Computed values

Formula, Space group, Case, Method, Theoretical bandgap [eV]
PtSnSe, -, "slab model of the (100) surface, about 9 Å thick, with silicon in place of the outermost tin", PBEsol, 0.2
cubic PbPo (110), "Fm-3m, cubic", 11.6 Å thick film, TASK, 0.6
hexagonal Pt3Al2, "P6_3/mmc, hexagonal", -, PBEsol, 0.0
Ti2B, C2/m, -, HSE06, 0.0